{"compound": "Au (gold)", "space_group": "Fm3̄m", "system": "-1.5% (110) biaxial strain", "method": "r²SCAN", "remark": "doubtful", "E(ε) − E(0) [meV atom⁻¹]": -1.377}
{"compound": "zinc-blende boron phosphide", "space_group": "F4̄3m", "method": "DFT-LDA", "hole eff. mass (directional harmonic avg.) [m_e]": 0.287}